First-principles data

1. C in Fd-3m, relaxed (111)[11-2] shear, constant hydrostatic P = 8 GPa, stress and strain measured from the pressurized state: r2SCAN relative change in shear-plane spacing at 34.1% shear strain 3.0 %
2. InGaZnO4 in P2/m, Pt on Ga's site, with its cations ordered, net spin 1 μB at charge +2 and 0 μB at charge +1: HISS (remark: such values missed their lab check) vertical optical emission energy, conduction band to defect, charge +2 before capture 2.17 eV, vertical excitation energy from the VBM to the defect level, initial charge state +2 1.87 eV